Computed values

We ran r2SCAN on the Y-Ag-Ga compound YAgGa (space group P-62m, no. 189) and found that its gallium 4p occupation number per atom is 2.6 and its band center ε_4p − E<sub>F</sub> of occupied Ga states is -1.92 eV.

When C<sub>13</sub>H<sub>10</sub>BrNO (space group P-1, no. 2) is calculated with r2SCAN+rVV10, the carbon 2p occupation number per atom is 2.8, the barycentre of the filled part of the C 2p band referenced to the valence band edge E<sub>v</sub> is -4.73 eV, the hydrogen 1s occupation number per atom is 0.7, the barycentre of the filled part of the H 1s band referenced to the valence band edge E<sub>v</sub> is -5.89 eV, the oxygen 2p occupation number per atom is 4.7 and the barycentre of the filled part of the O 2p band referenced to the valence band edge E<sub>v</sub> is -3.11 eV.

When the Sr-Y-Zn compound Sr<sub>5</sub>YZn<sub>6</sub> (space group Cmmm, no. 65) is calculated with r2SCAN, the yttrium 4d occupation number per atom is 2.8, the band center ε_4d − E<sub>F</sub> of occupied Y states is -1.45 eV, the zinc 3d occupation number per atom is 10 and the band center ε_3d − E<sub>F</sub> of occupied Zn states is -7.19 eV.

We ran r2SCAN+rVV10 on AsCd<sub>3</sub>ClI<sub>2</sub> (space group Pm, no. 6) and found that its cadmium 4d occupation number per atom is 10, its barycentre of the filled part of the Cd 4d band referenced to the valence band edge E<sub>v</sub> is -8.22 eV, its arsenic 4s occupation number per atom is 1.8, its barycentre of the filled part of the As 4s band referenced to the valence band edge E<sub>v</sub> is -10.04 eV, its arsenic 4p occupation number per atom is 4.5 and its barycentre of the filled part of the As 4p band referenced to the valence band edge E<sub>v</sub> is -1.50 eV.

We ran r2SCAN on nickel palladium telluride (NiPdTe<sub>3</sub>) (space group Cmc2<sub>1</sub>, no. 36) and found that its nickel 3d occupation number per atom is 8.8, its band center ε_3d − E<sub>F</sub> of occupied Ni states is -2.31 eV, its palladium 4d occupation number per atom is 9.2, its band center ε_4d − E<sub>F</sub> of occupied Pd states is -3.39 eV, its tellurium 5s occupation number per atom is 1.9 and its band center ε_5s − E<sub>F</sub> of occupied Te states is -12.00 eV.

We ran r2SCAN on P<sub>2</sub>SbY<sub>3</sub> (space group P-3m1, no. 164) and found that its yttrium 4d occupation number per atom is 1.9, its antimony 5s occupation number per atom is 1.5, its band center ε_5s − E<sub>F</sub> of occupied Sb states is -8.91 eV, its antimony 5p occupation number per atom is 3.8, its band center ε_5p − E<sub>F</sub> of occupied Sb states is -1.99 eV and its phosphorus 3p occupation number per atom is 4.0.

We ran r2SCAN+rVV10 on C16H28N2NiO10S4 (space group P-1) and found that its carbon 2p occupation number per atom is 2.5, its barycentre of the filled part of the C 2p band referenced to the valence band edge E<sub>v</sub> is -6.05 eV, its oxygen 2p occupation number per atom is 4.7, its barycentre of the filled part of the O 2p band referenced to the valence band edge E<sub>v</sub> is -4.92 eV, its sulfur 3p occupation number per atom is 4.3 and its barycentre of the filled part of the S 3p band referenced to the valence band edge E<sub>v</sub> is -2.98 eV.

When the Zr-In compound Zr<sub>4</sub>In<sub>3</sub> (space group P6/mmm, no. 191) is calculated with r2SCAN, the zirconium 4d occupation number per atom is 3.1, the band center ε_4d − E<sub>F</sub> of occupied Zr states is -1.34 eV, the indium 5s occupation number per atom is 1.0, the band center ε_5s − E<sub>F</sub> of occupied In states is -6.31 eV, the indium 5p occupation number per atom is 2.4 and the band center ε_5p − E<sub>F</sub> of occupied In states is -3.01 eV.

When ScZnGa5 (space group P4/mmm) is calculated with r2SCAN, the scandium 3d occupation number per atom is 2.1, the band center ε_3d − E<sub>F</sub> of occupied Sc states is -2.55 eV, the zinc 3d occupation number per atom is 9.9, the band center ε_3d − E<sub>F</sub> of occupied Zn states is -8.40 eV, the gallium 4s occupation number per atom is 1.2 and the band center ε_4s − E<sub>F</sub> of occupied Ga states is -6.37 eV.

When Na8As2Te (space group Immm) is calculated with r2SCAN+rVV10, the arsenic 4s occupation number per atom is 1.8, the barycentre of the filled part of the As 4s band referenced to the valence band edge E<sub>v</sub> is -9.08 eV, the arsenic 4p occupation number per atom is 4.8, the barycentre of the filled part of the As 4p band referenced to the valence band edge E<sub>v</sub> is -0.92 eV, the tellurium 5s occupation number per atom is 1.8 and the barycentre of the filled part of the Te 5s band referenced to the valence band edge E<sub>v</sub> is -10.96 eV.

When the Y-Pd-Ag compound Y<sub>3</sub>Pd<sub>2</sub>Ag (space group P4/mmm, no. 123) is calculated with r2SCAN, the yttrium 4d occupation number per atom is 2.0, the band center ε_4d − E<sub>F</sub> of occupied Y states is -2.22 eV, the palladium 4d occupation number per atom is 9.3, the band center ε_4d − E<sub>F</sub> of occupied Pd states is -3.41 eV, the silver 4d occupation number per atom is 9.7 and the band center ε_4d − E<sub>F</sub> of occupied Ag states is -5.35 eV.

When the Fe-Ni compound FeNi<sub>3</sub> (space group Imm2, no. 44) is calculated with r2SCAN, the iron 3d occupation number per atom is 6.7, the band center ε_3d − E<sub>F</sub> of occupied Fe states is -3.28 eV, the nickel 3d occupation number per atom is 8.8 and the band center ε_3d − E<sub>F</sub> of occupied Ni states is -2.37 eV.

When PdPt7Bi2Sb2 (space group I4/mmm) is calculated with r2SCAN, the palladium 4d occupation number per atom is 9.2, the band center ε_4d − E<sub>F</sub> of occupied Pd states is -2.63 eV, the platinum 5d occupation number per atom is 9.0, the band center ε_5d − E<sub>F</sub> of occupied Pt states is -3.33 eV, the bismuth 6s occupation number per atom is 1.9 and the band center ε_6s − E<sub>F</sub> of occupied Bi states is -11.07 eV.

When the La-Au-Zn compound La<sub>2</sub>Au<sub>7</sub>Zn<sub>12</sub> (space group P-3, no. 147) is calculated with r2SCAN, the lanthanum 5d occupation number per atom is 2.6, the band center ε_5d − E<sub>F</sub> of occupied La states is -2.49 eV, the lanthanum 4f occupation number per atom is 0.2, the band center ε_4f − E<sub>F</sub> of occupied La states is -1.96 eV, the gold 5d occupation number per atom is 9.7 and the band center ε_5d − E<sub>F</sub> of occupied Au states is -5.10 eV.

We ran r2SCAN on copper gallium tin sulfide (CuGaSnS<sub>4</sub>) (space group I-4, no. 82) and found that its copper 3d occupation number per atom is 9.7, its barycentre of the filled part of the Cu 3d band referenced to the valence band edge E<sub>v</sub> is -1.30 eV, its gallium 4s occupation number per atom is 1.0, its barycentre of the filled part of the Ga 4s band referenced to the valence band edge E<sub>v</sub> is -8.25 eV, its gallium 4p occupation number per atom is 1.7 and its tin 5s occupation number per atom is 1.2.

We ran r2SCAN on Ca3CuAu (space group C2/m) and found that its copper 3d occupation number per atom is 9.9, its band center ε_3d − E<sub>F</sub> of occupied Cu states is -3.12 eV, its gold 5d occupation number per atom is 9.9 and its band center ε_5d − E<sub>F</sub> of occupied Au states is -4.73 eV.